DFT results

At the SOGGA level, Mg3Ru in P63/mmc shows a volume per atom of 17 A^3/atom.

At the GGA-PBEsol level, CsInI2 in C2/c shows a volume per atom of 49 A^3/atom.